DFT results

* amorphous InGaZnO4 of low density (5.53 g/cm³), O atom (neighbours Ga at 1.80 Å (which has 4 O), Zn at 1.95 Å (4 O), In at 2.08 Å (3 O); 1.72 Å from the defect) at an O vacancy (charge 0; the missing O was bonded to 3 In and 1 Ga; nearest metals In at 2.2 Å, Ga at 2.2 Å, In at 2.4 Å, In at 2.8 Å and In at 3.0 Å), 1 eV broadening, energy scale calibrated to ZnO's measured peak: r2SCAN with half a core hole (remark: not checked against measurements; a learned potential made the glass) peak cross-section of the O K-edge absorption (1st of 2 peaks) 1.27 Mb, peak cross-section of the O K-edge absorption (2nd of 2 peaks) 0.70 Mb
* cubic TiN in #225, vacancy-mediated palladium diffusion, on N's site, paired with a vacancy of N: RPBE on r2SCAN geometries (remark: not checked against measurements) solute-vacancy binding energy (positive if they attract) 0.04 eV
* trisilylamine adsorbed on bare NiAl(110), coverage 1.08 per nm², intact: rev-vdW-DF2 (remark: the same calculation in r2SCAN+rVV10 missed its lab check; at best metastable, as a reacted form is lower in r2SCAN+rVV10) adsorption energy (negative if bound) -0.52 eV
* one F atom replacing one O atom in amorphous Ga-Zn oxide (Ga:Zn atomic ratio 5:1), at an O site originally bonded to Ga at 1.81 Å, Ga at 1.87 Å, Ga at 1.96 Å, Fermi level at the conduction band minimum, against ½F2 and ½O2: HSE06 (remark: a learned potential made the glass; not checked against measurements; one site in one model) formation energy (charge +1) -0.14 eV
* amorphous In-Ga-Zn-O (In:Ga:Zn = 1:1:4), O atom (bonded to 2 Ga and 2 Zn; to 2 Ga and 1 Zn without the defect; 3.03 Å from the defect) at interstitial H (charge -1; as H on metal; nearest metals Zn at 1.6 Å, Zn at 1.9 Å, Zn at 2.6 Å, Zn at 2.8 Å and Zn at 2.9 Å): HSE06 on r2SCAN geometries (remark: such values missed their lab check; a learned potential made the glass; usually not the lowest form at this charge; includes a lasting rearrangement of the glass) quadrupole coupling C_Q of ¹⁷O 5.72 MHz
* rutile SnO2 in #136, C_{O}, charge -1, spin 1/2, about C2v symmetry, nucleus: O with 3 Sn at 2.04 to 2.11 Å, 3.0 Å from the atom with the most spin, mean of 4 alike: DD-PBE0 on HSE06 geometries isotropic ¹⁷O hyperfine coupling a -1.45 MHz, axial ¹⁷O hyperfine coupling b (A∥ = a + 2b) -1.48 MHz, quadrupole coupling eQVzz/h of ¹⁷O 6.47 MHz, net spin on the atom (in its Voronoi cell) 0.007 electrons
* cubic Al in #225, Cd_{Al}: r2SCAN + defect scattering theory residual resistivity in the dilute limit 0.638 μΩ cm per at.%
* reaction CHCH(O)CHC* + O* → CCHCH(C)O* + OH* on the Ru(0001) surface: harmonic transition-state theory on rev-vdW-DF2 (remark: this method missed its lab check on barriers) log10 of the forward rate constant in s⁻¹ (200 °C, per site at unit coverages) -2.2, log10 of the forward rate constant in s⁻¹ (300 °C, per site at unit coverages) 0.6, log10 of the forward rate constant in s⁻¹ (400 °C, per site at unit coverages) 2.5, log10 of the backward rate constant in s⁻¹ (300 °C, per site at unit coverages) 4.2
* hexagonal GaN in #186, wurtzite structure, in shear on (11-22) along [-1-123], other stresses relaxed: r2SCAN strain normal to the plane (at 21% shear strain) 3.5 %, strain normal to the plane (at 24.5% shear strain) 4.3 %, strain normal to the plane (at 28% shear strain) 4.9 %, strain normal to the plane (at 29.8% shear strain) 5.2 %, strain normal to the plane (at 31.5% shear strain) 5.4 %
* bare Mo(110), surface Mo atom (bonded to 10 Mo, and to 2 N of the adsorbate; level with the adsorbate-free surface's top heavy atom; one of 2 alike) beside reacted N2O (split into N2 (on Mo) and O (on Mo)), coverage 0.89 per nm²: RPBE ΔSCF on r2SCAN+rVV10 geometries (remark: other products may be lower) core-level Mo 3d5/2 binding energy (from the Fermi level, calibrated to one measured line) 227.84 eV, core-level Mo 3d5/2 binding-energy shift (relative to the substrate's own line) -0.06 eV
* bare amorphous HfO2, reaction Hf(NMe2)4 → Hf(NMe2)3* + NMe2* (dissociative adsorption), 1.19 nm² cell: r2SCAN+rVV10 (remark: one patch of a glass that a learned potential made) highest occupied level of the slab (before the step, relative to vacuum) -7.09 eV, lowest unoccupied level of the slab (before the step, relative to vacuum) -2.84 eV, change in the cell's outward dipole (with the products adsorbed, from the surface before the step) 0.95 e Å
* La_Zr in the TiN(001)–m-ZrO2(010)–TiN(001) capacitor stack with 5.5 surplus O per nm², 2.8 Å from the electrode's outer plane at interface 1, at a site bonded to 7 O, 9.2×10¹³ per cm²: LAK (remark: one site in one model; includes a wider rearrangement of the stack; not checked against measurements) formation energy at the electrode's Fermi level (against double hcp La and hcp Zr) 1.00 eV
* Ta-terminated rock-salt TaN(111) / CsCl-type NiAl(110) junction, listed from the bottom up, matched at 11:8 surface cells, strained by up to 1.8%, each crystal's close-packed rows turned from the last one's by 8°: LAK + Landauer transport (remark: the same calculation in r2SCAN missed its lab check on sharp joins of pure metals; an idealized interface) specific resistance 1.62 fΩ m², mean electron reflection probability (incident from the lower TaN) 75.1 %, mean electron reflection probability (incident from the upper NiAl) 59.7 %, Landauer conductance per area 0.4150 ×10¹⁵ S/m²
* In2O3 (Ia-3) with Mo on 6.25% of the In sites (1.9×10²¹ cm⁻³), periodic array of neutral dopants, site beside 6 O, at the undoped r2SCAN lattice, site symmetry -3, no spin-orbit coupling: r2SCAN (remark: not checked against measurements; another form is close in energy, and other methods may prefer it; dopant states pin the Fermi level, so the carrier count is an estimate) share of the conduction band edge on Mo 5.6 %, spin splitting of the conduction band edge (minority minus majority) 0.092 eV
* CO adsorbate on NH2/NH-terminated β-Si3N4(0001) (6.0 NH2 nm⁻², 6.0 NH nm⁻²), coverage 0.67 per nm², intact: ωB97M-V//r2SCAN+rVV10 (remark: not checked against measurements; at best metastable, as a reacted form is lower in r2SCAN+rVV10) adsorption energy (negative if bound) -0.16 eV
* the reaction SiHOH* → OH* + SiH* on Ru/Si-terminated CsCl-type RuSi(110): harmonic transition-state theory on optB88-vdW//rev-vdW-DF2 (remark: the same calculation in rev-vdW-DF2 missed its lab check on barriers) log10 of the forward rate constant in s⁻¹ (200 °C) 1.9, log10 of the forward rate constant in s⁻¹ (300 °C) 3.7, log10 of the forward rate constant in s⁻¹ (400 °C) 5.0, log10 of the backward rate constant in s⁻¹ (300 °C, per site at unit coverages) 9.2
* bare r-TiO2(110) (rutile phase), surface O atom (bonded to 2 Ti, and to Hf of the adsorbate; level with the adsorbate-free surface's top heavy atom; one of 2 alike) beside the adsorbed product of the step HfCl4 → HfCl3* + Cl*, coverage 0.87 per nm²: r2SCAN on r2SCAN+rVV10 geometries (remark: the product may have lower forms) Bader charge of O (ground state) -1.20 e, Bader charge of O (with the core hole, counting its charge) -0.76 e
* bare C54-TiSi2(001), reaction Hf(NMe2)4 → C8H23HfN4* + H* (by C-H scission; Hf(NMe2)4 = tetrakis(dimethylamido)hafnium) at a full inhibitor layer of trimethoxy(propyl)silane (bound by Si(nPr)(OMe)3 → SiC5H13O2* + CH3O*; 1.3 per nm²), 1.57 nm² cell, gas at 10 Pa: transition-state theory on r2SCAN+rVV10 (remark: not checked against measurements; an unconfirmed saddle; the slab has a lower form; with estimated vibrations) Arrhenius activation energy of the reaction from the adsorbed state (250 °C) 0.85 eV, log10 of the prefactor of the reaction from the adsorbed state in s⁻¹ (250 °C) 8.1, log10 of the rate constant of the reaction from the adsorbed state in s⁻¹ (250 °C) -0.1, log10 of the reverse rate constant in s⁻¹ (250 °C) 10.6, log10 of the reaction probability per collision (250 °C) -12.7
* gas-phase dissociative electron attachment e⁻ + AlBr3(OMe2) → AlBr3⁻ + Me2O: PBE0-D3(BJ)//ωB97X-D3(BJ) (remark: not checked against measurements) thermochemical threshold energy at 0 K -0.33 eV
* antipolar orthorhombic (Pbca) HfO2 co-doped with 3.12 cat.% Sc and 3.12 cat.% Ta, stress-free, one quasi-random Hf30ScTaO64 cell: r2SCAN+rVV10 volume per cation site 32.78 Å³
* 4H-SiC in P63mc, P on C's site next to interstitial H, 4H polytype, charge +1, spin 1/2, on the hexagonal site of C, about Cs symmetry, nucleus: P with 1 H at 1.72 Å and 4 Si at 2.15 to 2.18 Å, part of the defect, 1.72 Å from the atom with the most spin: DD-PBE0 on HSE06 geometries (remark: this charge is never the stable one) net spin on the atom (in its Voronoi cell) 0.106 electrons
* β-Ga2O3 in #12, As_{O}, on the O site with 4 Ga neighbours at a mean 2.01 Å, net spin 0 μB at charge +3 and 1 μB at charge +2, in a metastable form at charge +2: HSE06 (remark: it has rearranged away from the named sites; one charge is never the lowest (negative U); from an extrapolated curve; such values missed their lab check) relaxation energy (charge +2, from the geometry of charge +3) 1.65 eV, Huang Rhys factor (charge +2, from the geometry of charge +3) 45
* gaseous RhCl(CO)2: PBE0-D3(BJ) Rh-Cl distance (centre to ligand) 2.231 Å, shortest Rh-C distance (centre to ligand) 1.792 Å, longest Rh-C distance (centre to ligand) 1.854 Å, intrinsic atomic orbital charge on the central Rh 0.44 e, Bader charge on the central Rh 0.59 e
* diamond cubic Si in #227, As_{Si}-N_{i} complex, charge 0, atom: N with 3 Si at 1.71 to 1.80 Å, part of the defect: HSE06 ΔSCF on r2SCAN geometries (remark: such values missed their lab check; one k-point can split like atoms by about 0.3 eV) core-level N 1s binding-energy shift (relative to N on Si's site at charge -1) -0.65 eV
* amorphous MoO3 with 4.1 OH per nm² (a model of molybdenum's native oxide) versus amorphous Si3N4 with 4.3 NH2 and 4.3 NH per nm², initial uptake of bis(acetylacetonato)dioxomolybdenum with no inhibitor, precursor at 10 Pa: transition-state theory on optB88-vdW//r2SCAN+rVV10 (no better than guessing on published processes) (remark: r2SCAN+rVV10 missed its lab check on sticking probabilities; first steps on ideal surfaces, not a film's selectivity; one patch of a glass that a learned potential made; the limits are for a further step that takes 1 s or no time; the slab has a lower form; this approach missed its lab check on selectivity; uptake on Si3N4 may be too low; uptake on oxidised Mo is rough) lower limit of log10 of the uptake rate on oxidised Mo over that on Si3N4 (250 °C) -7.0, lower limit of log10 of the uptake rate on oxidised Mo over that on Si3N4 (350 °C) -6.1, upper limit of log10 of the uptake rate on oxidised Mo over that on Si3N4 (250 °C) 0.8, upper limit of log10 of the uptake rate on oxidised Mo over that on Si3N4 (350 °C) 0.6
* amorphous In-Ga-Zn-O (In:Ga:Zn = 1:2:1), In atom (neighbours O at 2.10, 2.10, 2.11, 2.16 and 2.28 Å; nearest metal Zn at 2.91 Å; 2.39 Å from the defect) at an O vacancy (charge +1; the missing O was bonded to 1 In, 2 Ga and 1 Zn; nearest metals Ga at 1.8 Å, In at 2.4 Å, Ga at 2.4 Å, Zn at 2.4 Å and Ga at 3.5 Å): HSE06 on r2SCAN geometries (remark: not checked against measurements; a learned potential made the glass; this method's Ga and In couplings were 30 to 70% too small in two measured radicals; the isotropic part lacks core polarization; this form is never the stable one in HSE06) isotropic ¹¹⁵In hyperfine coupling 122 MHz, principal ¹¹⁵In hyperfine value (smallest in size) 113 MHz, principal ¹¹⁵In hyperfine value (middle in size) 114 MHz, principal ¹¹⁵In hyperfine value (largest in size) 139 MHz
* amorphous In-Ga-Zn-O (In:Ga:Zn = 2:1:2), O atom (of a hydroxyl; neighbours In at 2.12 Å (which has 6 O), Zn at 2.15 Å (5 O), In at 2.34 Å (6 O); H at 1.005 Å; 1.0 Å from the defect) at interstitial H (charge +1; as a hydroxyl; nearest metals In at 2.5 Å, In at 2.7 Å, In at 2.8 Å, Zn at 2.8 Å and In at 2.9 Å), 1 eV broadening, energy scale calibrated to ZnO's measured peak: LAK with a full core hole on r2SCAN geometries (remark: not checked against measurements; a learned potential made the glass; includes a lasting rearrangement of the glass) peak cross-section of the O K-edge absorption (1st of 3 peaks) 0.62 Mb, peak cross-section of the O K-edge absorption (2nd of 3 peaks) 0.93 Mb, peak cross-section of the O K-edge absorption (3rd of 3 peaks) 0.99 Mb
* hydroxylated alpha-Al2O3 (0001) carrying 15.3 × 10¹⁴ bridging OH/cm², band of the bend of OH bonded to two Al (the highest in wavenumber of 5 such; one mode per cell) at the reacting site after the step O-H* + MoCl5 → O-MoCl4* + HCl, 1.4 nm² cell: rev-vdW-DF2 (remark: not checked against measurements; the product may have lower forms) infrared intensity (per cell, field normal to the surface) 0.3 km/mol
* the gas-phase protolysis CuCl + H2O2 → Cu(OOH) + HCl: ωB97M-V//ωB97X-D3(BJ) (remark: this method missed its lab check on transition metals' reaction enthalpies) reaction enthalpy at 298 K 116.4 kJ/mol, Gibbs energy of reaction at 100 °C and 1 bar 113.9 kJ/mol, Gibbs energy of reaction at 200 °C and 1 bar 113.1 kJ/mol, Gibbs energy of reaction at 300 °C and 1 bar 112.1 kJ/mol, Gibbs energy of reaction at 400 °C and 1 bar 111.0 kJ/mol
* Chevrel phase InMo6Se8 in #148, r2SCAN structure: HSE06 + Boltzmann transport with a constant relaxation time (remark: the same calculation in r2SCAN missed its lab check on Hall coefficients for a constant mean free path; a component's sign depends on the scattering that is assumed) ordinary weak-field Hall coefficient at 295 K (negative if electron-like) (field along a) 0.952 ×10⁻¹⁰ m³/C, ordinary weak-field Hall coefficient at 295 K (negative if electron-like) (field along c) -1.54 ×10⁻¹⁰ m³/C, ordinary weak-field Hall coefficient at 295 K (negative if electron-like) (averaged over directions) 0.121 ×10⁻¹⁰ m³/C
* P21/c Hf0.5Zr0.5O2 with 6.25% of the cations replaced by Fe, charge-balanced by O vacancies at 1.56% site concentration, stress-free, one quasi-random Hf15Zr15Fe2O63 cell: r2SCAN+rVV10 effective coordination number of O 3.4, mean bond length of O 2.125 Å
* amorphous In-Ga-Zn-O (In:Ga:Zn = 1:1:2), In atom (neighbours O at 2.01, 2.11, 2.20, 2.25 and 2.26 Å; nearest metal Zn at 2.96 Å; 2.32 Å from the defect) at an O vacancy (charge +1; the missing O was bonded to 1 In, 1 Ga and 2 Zn; nearest metals Zn at 1.7 Å, Zn at 2.0 Å, In at 2.3 Å, Ga at 2.9 Å and Ga at 3.7 Å): r2SCAN (remark: not checked against measurements; a learned potential made the glass; this method's Ga and In couplings were 30 to 70% too small in two measured radicals; the isotropic part lacks core polarization; this form is never the stable one in HSE06) isotropic ¹¹⁵In hyperfine coupling 92.0 MHz, principal ¹¹⁵In hyperfine value (smallest in size) 75.0 MHz, principal ¹¹⁵In hyperfine value (middle in size) 80.0 MHz, principal ¹¹⁵In hyperfine value (largest in size) 121 MHz